KCrSeTe (11-20) [R3m], 5.9-Å-thick slab; r²SCAN+rVV10; maximum local spin moment: 3.368 Bohr magnetons
HfAgCuIn, thin film exposing the (110) face, about 14 Å thick, with palladium in place of the outermost silver; GGA-PBEsol; WF: 4.48 eV
PtSnMoS6 [C2]; r²SCAN+rVV10; V/N: 20.9 Å3/atom
Pt2Sn3 [R-3c]; r²SCAN; lattice parameter a: 6.838 Å; lattice parameter c: 16.99 Å; theoretical density: 10.81 g/cm^3; average nearest-neighbor distance: 2.649 Å; shortest interatomic distance: 2.649 Å
Zr3V2C5 [R-3m], neutral Zr vacancy (site 1 of 2), 40-atom cell; r²SCAN+SOC; density of states within about 0.4 eV of the Fermi energy: 0.365 states/eV per atom
Y4RuIr2 (0001) [R-3m], 15.5-Å-thick slab; r²SCAN+D3(BJ); WF: 2.76 eV
Pd2AgCuIn (11-20) [R3m], 8.7-Å-thick slab; N12 (remark: doubtful: the cells may differ in a second way, such as a distortion that only some of them made, so their differences needn't come from the stated change); density of states within about 0.2 eV of the Fermi energy: 0.423 states/eV per atom
Rb2HfF6 [P-3m1], Ca_Rb, 1 out of 6; LDA; theoretical largest energy gap near the Fermi level: 6.321 eV; theoretical E_gap (HOMO-LUMO): 0.000 eV
SrIr2Zn [R-3m], neutral Sr_i, 32-site supercell, all Δμ = 0 relative to the elemental phases; r²SCAN+SOC (remark: doubtful: it includes the strain energy of another functional's geometry); ΔEf: 0.81 eV
Ti3Sb [I4/mcm], (101) surface, 7.0 Å film; HISS (remark: doubtful: it includes the strain energy of another functional's geometry); surface energy σ: 1.67 J/m²
CoAl5 [P-3m1], Pb_Al (site 2 of 3), 1 out of 20; r²SCAN; density of states within about 0.4 eV of the Fermi energy: 0.445 states/eV per atom; electron spin polarization in an energy window around EF: -15.79 %; net spin magnetization integrated over the cell: 3.398 Bohr magnetons; maximum local spin moment: 1.136 Bohr magnetons
HfTa2Mn3 [P4/mmm]; MACE-MPA-0 (machine-learned potential); lowest zone-center optical phonon frequency (negative if imaginary): 78.67 1/cm
Pd5Ge (110) [C2/m], 4.4-Å-thick slab; PET-MAD-S 1.6 (machine-learned potential); surface energy σ: 1.41 J/m²
Hf4Nb2TiC7 [Imm2]; SG4; density of states within about 0.4 eV of the Fermi energy: 0.253 states/eV per atom
VMo (110) [Fd-3m], 17.2-Å-thick slab; r²SCAN+D3(BJ)-ATM; density of states within about 0.2 eV of the Fermi energy: 0.896 states/eV per atom
Mg5Hf3 (110) [P4/mmm], 6.6-Å-thick slab; r²SCAN; WF: 3.63 eV